Calculations on RuW₂NbO₈ [Cmmm, No. 65] (at a pressure of 6 GPa) with PBE yield a calculated bandgap of 0.0 eV. With r2SCAN, we obtain for a sheet of AgNbCl6 (on the lattice of NaNbCl6) a CBM depth below vacuum of 5.4 eV. With LDA, we obtain for MoCoAl10 [R-3] (-1.5% uniaxial strain along [1-100]) a volume of 14 Å³/atom. With PBE+D3(BJ), we obtain for ZrWS₄ [P6̄m2, No. 187] (remark: doubtful) a density of states N(E) averaged over approximately EF ± 0.2 eV of 0.193 states/eV per atom. Measurements on unstrained ZnIn2Se4 (thiogallate, I-4) find a smallest direct gap of 1.82 eV (300 K, optical). With HSE06+D3(BJ), we obtain for ZnIn2Se4 [I-4] (+2% biaxial strain in the (001) plane, other dimensions held) a calculated minimum direct band gap of 1.933 eV. Calculations on HfZrSn₂O₈ [Cmm2, No. 35] with MACE-MPA-0+D3(BJ) (machine-learned potential) yield a softest optical mode frequency at q = 0 (negative if unstable) of 99.31 cm^-1. Calculations on ZrTa2C3 [P21/m] (+1% uniaxial strain along [001]) with SevenNet-0 (machine-learned potential) yield an elastic strain energy of 0.941 meV per atom and a σ_uniaxial (tensile > 0) of 2.552 GPa. With HSE06@PBE, we obtain for β-trilithium nitride [P6₃/mmc, No. 194] a calculated minimum direct band gap of 3.334 eV. Calculations on KLaZr₂O₆ [Pmm2, No. 25] with PBEsol yield a calculated bandgap of 3.2 eV. With PBE, we obtain for PbSi₇C₄Ge₄ [P3m1, No. 156] a density of states N(E) averaged over approximately EF ± 0.4 eV of 0.246 states/eV per atom. With PBEsol, we obtain for BST 50/50 [Amm2, No. 38] a volume of 12 Å³/atom. With PBEsol, we obtain for Sc2O3 [R-3c] (-1% uniaxial strain along [0001]) a mean transverse normal strain of 0.240 %. Measurements on AuZn (B2, Pm-3m) at ambient pressure find a = 3.12 Å. With PBEsol, we obtain for B2 AuZn (at a pressure of 4 GPa) an a of 3.102 angstrom, a ρ_calc of 14.60 g/cm3, a mean nearest-neighbour distance of 2.686 angstrom, a shortest Zn–X distance (X in the first shell) of 2.686 angstrom, a largest Zn–ligand distance in the first coordination shell of 2.686 angstrom and a volume change of -2.598 %. Calculations on SnGe₇Si₄ [Cm, No. 8] (-0.75% (010) biaxial strain) with GFN1-xTB (tight binding) yield a volume of 24 Å³/atom. With PBE+U, we obtain for K₃CoF₅ [I4/mcm, No. 140] an a of 7.256 angstrom and a c of 12.35 angstrom. Calculations on lithium aluminum iodide [P2₁/m, No. 11] with PET-OMat-S+D3(BJ) (machine-learned potential) yield an energy relative to the P4̄m2 ordering of -158.2 meV per atom. Calculations on Mg4Ni3 [C2/m] (-3% biaxial strain in the (001) plane) with MACE-MPA-0 (machine-learned potential) yield an elastic strain energy of 4.531 meV per atom and a mean biaxial stress (tension positive) of -1.218 GPa. Calculations on Al2B2N3As [R3m] (at 2 GPa) with PBE+D4 yield a density of states N(E) averaged over approximately EF ± 0.2 eV of 0.096 states/eV per atom. Calculations on Cd₆S₃Se₂Te [P4/mmm, No. 123] (at a pressure of 2 GPa) with LDA (remark: doubtful) yield a density of states N(E) averaged over approximately EF ± 0.4 eV of 0.182 states/eV per atom. With PBEsol, we obtain for MnFeCo₂Ni₄ [C2/m, No. 12] a shortest Mn–X distance (X in the first shell) of 2.462 angstrom and a largest Mn–ligand distance in the first coordination shell of 2.476 angstrom. Calculations on Au₂HgSiTe₄ [I4̄2m, No. 121] with PBEsol yield a softest optical mode frequency at q = 0 (negative if unstable) of 16.48 cm^-1. With PET-OMat-S (machine-learned potential), we obtain for wurtzite CdS [P63mc] (-1.6% biaxial strain in the (0001) plane) an elastic strain energy of 3.768 meV per atom and a mean biaxial stress (tension positive) of -1.451 GPa. With HSE06, we obtain for Ge₂BiSbTe₅ [P1, No. 1] (P1 ordering, 56% unlike pairs) a calculated bandgap of 0.5 eV. Calculations on CsBaBr3 [Pnma] with LAK yield a calculated bandgap of 4.9 eV.